Q: What does r²SCAN+rVV10 give for hexagonal ordered SrTe₀.₅S₀.₅ (P6₃/mmc)?
A: The m_e* is 0.48 m_e.